## NaLaO2 (sodium lanthanum oxide) (R-3m), (11-20) face, film thickness 5.4 Å
DFT (LDA) results
electron affinity χ: 1.8 eV